First-principles data

LaCo2Ge2 [I4/mmm], on the lattice of LaAu2Ge2; LDA (VWN); density of states within about 0.2 eV of the Fermi level 0.848 states/eV per atom; spin polarisation near the Fermi level 10.64 %; largest spin moment on one atom 0.748 μB